DFT results

[HSE06//r²SCAN+rVV10] HF-adsorbed fluorinated w-ZnO(101̄0) (rearranged, with surface F, 1.5 HF/nm²), periodic surface cell, 1.34 nm² in area (remark: a rebuilt layer, which a real surface needn't reach): shift of the vacuum level from the unmodified surface (against the potential deep in the slab) = -0.26 eV
[PBEsol at r²SCAN's lattice] aluminium arsenide, (Si_{Al} + Si_{Al}) complex, q = 0, point group Cs (remark: the defect has a further local mode, which wasn't calculated): mean distance from Si to 4 As neighbours (for the defect's Si with the shorter distance to its nearest As, 64-site cell, one k-point) = 2.395 Å, mean distance from Si to 3 As neighbours (for the defect's Si with the longer distance to its nearest As, 64-site cell, one k-point) = 2.406 Å
[HSE06 ΔSCF on r²SCAN+rVV10 geometries] hydroxylated m-HfO₂(1̄11) with terminal and bridging OH coverages of 2.3 and 2.3 nm⁻², surface Hf atom (bonded to 6 O, and to N of the adsorbate; 1.8 Å below the adsorbate-free surface's top heavy atom; one of 2 alike) beside the adsorbed product of the step O-Hf(NMe2)3* + O → O-Hf(NMe2)2(NMeCH2)* + OH (earlier: Hf(NMe2)4 binds at O-H and loses NMe2 as HNMe2), adsorbed at a surface density of 0.76 × 10¹⁴ per cm² (remark: its lab check passed, but had no case like this; its calibration, in a metal, may not carry over; the product may have lower forms; less sure for a transition metal in a compound): core-level Hf 4f7/2 binding energy (from the vacuum level of the adsorbate-free surface, calibrated to one measured line) = 21.28 eV
[DD-r²SCAN] zinc-blende GaP (space group F-43m), Os on Ga's site, net spin 0 μB at charge +1 and 1 μB at charge 0 (remark: from an extrapolated curve; such barriers missed their lab check, and real ones can be far lower): classical capture barrier from the configuration-coordinate curves (electron capture at charge +1) = 1.77 eV
[HISS] interstitial O atom in the vicinity of the a-Al₂O₃/a-InGa₃Zn₂O₈ interface, a-InGa₃Zn₂O₈ at 5.8 Å from interface 1, charge state +2: 1 O, charge state -2: 1 Ga + 2 In + 1 Zn (remark: one site in one model; the defect moves or rebonds away from this site; the same calculation in HSE06 missed its lab check): transition level above valence band of amorphous InGa3Zn2O8 (+1/0) = 1.53 eV
[HSE06 (relaxed in HSE06) + transition-state theory with r²SCAN prefactors] interstitial H in amorphous In-Ga oxide (In:Ga = 2:1), 180-atom sample no. 3 (remark: a learned potential made the glass; the activation energy is too high, to judge by measurements): log10 of the defect's diffusivity in cm²/s (charge +1, at 100 °C) = -18.6, log10 of the defect's diffusivity in cm²/s (charge +1, at 200 °C) = -14.9, log10 of the defect's diffusivity in cm²/s (charge +1, at 300 °C) = -12.5, log10 of the defect's diffusivity in cm²/s (charge +1, at 400 °C) = -10.9
[HSE06] Zn_Al near the a-Al₂O₃/a-In₃GaZn₂O₈ interface, 2.3 Å into the amorphous Al2O3 from interface 2, at a site bonded to 4 O, Fermi level at the VBM of amorphous In3GaZn2O8, against hcp Zn and fcc Al (remark: one site in one model; a hybrid's energy for a metal is a doubtful reference; not checked against measurements): formation energy (charge 0) = 6.06 eV, formation energy (charge -1) = 6.69 eV
[r²SCAN] WC (space group P-6m2), free-standing 1.59 nm diameter [0001] nanowire, 54 atoms per repeat, as W27C27, 300 K, current along the wire, by projection on atomic spheres (remark: magnetic here, unlike the bulk, perhaps spuriously; functionals differ widely on its moments): share of the ballistic conductance (on the undercoordinated atoms) = 64.0 %
[r²SCAN] iridium(IV) oxide (space group P4₂/mnm), cleavage along the (110) plane, rutile phase, oxygen termination on both faces, cut through a 0.74 Å interlayer gap (remark: may be of another magnetic state): rigid separation energy (at a rigid opening of 0.15 Å) = 0.223 J/m², rigid separation energy (at a rigid opening of 0.3 Å) = 0.684 J/m², rigid separation energy (at a rigid opening of 0.37 Å) = 0.924 J/m², rigid separation energy (at a rigid opening of 0.45 Å) = 1.198 J/m², rigid separation energy (at a rigid opening of 0.6 Å) = 1.679 J/m², rigid separation energy (at a rigid opening of 0.8 Å) = 2.217 J/m²
[r²SCAN] interfacial N dangling bond backed by two Si and one Al, with F added, in Si₃N₄ on the polar faces of Al₀.₂₅Ga₀.₇₅N, interface 1, a-Si₃N₄ on the metal face of Al₀.₂₅Ga₀.₇₅N(0001), 1.1 Å into the Si₃N₄ (remark: one site in one model; the carrier is trapped on other atoms nearby; the site was built around H, so may be tight; a lower structure may be missing; a nearby site is lower; a lower state of another sort isn't counted; not checked against measurements): binding energy (positive if bound) relative to a free F atom (charge 0 before and after) = 1.69 eV, binding energy (positive if bound) relative to a free F atom (Fermi level at the VBM of Al0.25Ga0.75N) = 1.69 eV
[ωB97M-V//r²SCAN+rVV10] α-AlF₃(011̄2) with a single AlF₃ ad-unit, reaction Al(OH)2* + F* + H2O(g) → Al(OH)3* + HF(g) at the added Al atom (originally bonded to 5 F), periodic surface cell, 1.92 nm² in area (remark: not checked against measurements; a state is an ion pair, not a neutral adsorbed molecule): reaction energy of the ligand's uptake = 0.10 eV
[RPBE//rev-vdW-DF2] reaction Co(acac)3* → Co(CH3C(O)CHC(CH2)O)(acac)2* + H* on Si-terminated CoSi2(111) precovered with 6.1 Co per nm², 1.49 nm² cell, acac: acetylacetonate (remark: the barrier may be too high, as the path starts above the reactants' lowest state): energy of the transition state relative to the gas-phase reactant = 1.47 eV, energy of the transition state less that on the clean surface, both relative to the gas = -1.02 eV
[r²SCAN] β-Ga2O3 (space group C2/m), Be on Ga's site next to F on O's site, charge 0, on the Ga site with 4 O at 1.84 to 1.87 Å and the O site with 3 Ga at 1.84 to 1.94 Å, atom: O with 1 Be at 1.61 Å and 3 Ga at 2.03 to 2.07 Å, 1.6 Å from the defect: Bader charge of O (ground state) = -1.44 e, change in the Bader charge of O (from the perfect crystal) = -0.13 e
[ωB97M-V/C-PCM//B3LYP-D4] splitting of the silicon model compound Si(SiH₃)(OH)₂-SiH₃ at the Si-Si bond by the F⁻ anion in water, extra explicit waters: 6, etchant: 1 M, mechanism: associative (remark: this method missed its lab check; the change with temperature is unreliable): log10 of the Eyring rate per bond in s⁻¹ (80 °C, 1 mol/L of etchant) = 6.6
[GGA-PBEsol] C replacing Si at the coincidence-site interface joining the (001) face of B20 CoSi to the (110) face of body-centred cubic Ta, one impurity atom per 1.15 nm², near-coincidence match of 6:15 surface cells, in-plane rotation 1°, misfit accommodated by straining the tantalum 2.7% and -3.2% (remark: the same calculation in r2SCAN missed its lab check; an idealized interface, with no sites tried inside the Ta; a lower structure may exist; a lower, rearranged form isn't counted; the interface was relaxed in a higher electronic state; the conductor would break within itself first): Rice-Wang change in the work of separation per solute atom (negative if embrittling) (solute on the Ta fracture surface) = 0.20 eV
[rev-vdW-DF2 on r²SCAN+rVV10 geometries] InGaZnO₄ glass, reaction In-O + NH3 → In-NH2 + H-O of one molecule with one In-O bond, at one 2.12 Å bond chosen for a low-lying TS, where the attacked In has 6 O neighbors and the leaving O has 1 Zn and 2 In, at 116° and 138° to the bond (remark: barely checked against measurements; a learned potential made the glass; other bonds change too; probably about 0.2 eV too low, to judge by coupled cluster on molecules; the search is unsure in glasses with a metal): transition-state energy (relative to the free gas and the empty glass) = 1.10 eV